| formula | case | method | remark | quadrupole coupling C_Q of ⁶⁷Zn [MHz] |
|---|---|---|---|---|
| amorphous InGaZnO4 | Zn atom (bonded to 4 O; 3.84 Å from the defect) at interstitial H (charge -1; as a hydroxyl; nearest metals Zn at 2.3 Å, Ga at 2.5 Å, Zn at 2.8 Å, Ga at 2.9 Å and Ga at 3.2 Å) | LAK on r2SCAN geometries | such values missed their lab check; a learned potential made the glass; it may ionize in a larger cell; metals trap two of the electrons, and in HSE06 such forms are almost never as stable as charge +1; includes a lasting rearrangement of the glass | -22.3 |